first TS of acid hydrolysis of the In–As bond of In(OH)2(H2O)–AsH2 (InAs cluster model) with H3O⁺ in aqueous solution, 3 further explicit waters, etchant at 1 mol/L, hydrolysis; at this point: 3 H transfers
functional: ωB97M-V/SMD//B3LYP-D4
IAO charge on the leaving As: 0.06 e